DFT results

[RPBE] Sn diffusion along the coincidence-site-lattice interface between Cu(111) and N-terminated WC-structured TaN(0001), matched at 4:3 surface cells, rotated by 30°, TaN strained by -0.6% and -0.6% (remark: the same calculation in r2SCAN missed its lab check; an idealized interface): Sn–V pair migration energy along [-101] (Cu sites) = 0.79 eV, Sn–V pair migration energy along [1-21] (Cu sites) = 0.79 eV